DFT results

## low-density amorphous structure of InGaZnO$_4$ at 5.24 grams per cubic centimetre, Zn atom (neighbours O at 1.92, 1.95 and 2.01 Å; H at 1.79 Å; nearest metal Zn at 2.80 Å; 1.79 Å from the defect) at an O vacancy holding one H (charge +1; as H on metal; the missing O was bonded to 1 In, 1 Ga and 1 Zn; nearest metals Zn at 1.8 Å, In at 2.0 Å, Ga at 2.8 Å, Zn at 3.0 Å and Zn at 3.3 Å)
LAK ΔSCF on r2SCAN geometries results
remark: not checked against measurements; a learned potential made the glass; the structure isn't a minimum in HSE06; without the cell's charged background, about 0.2 eV higher per unit of positive charge
Zn 2p BE shift vs. mean Zn BE of the defect-free film: -0.02 eV